Calculated properties

| Compound | Symmetry | Case | Theory | Remark | Anisotropic ¹⁹³Ir hyperfine constant b (A∥ = a + 2b) [MHz] |
|---|---|---|---|---|---|
| beta-Si3N4 | P63/m | interstitial Ir, charge +2, spin 1/2, about Ci symmetry, nucleus: Ir with 6 N at 2.26 to 2.54 Å, part of the defect and with the most spin | DD-PBE0 on HSE06 geometries | transition-metal guests' couplings missed their lab check; the orbital term is left out, and may be large; the isotropic part lacks core polarization | 16.2 |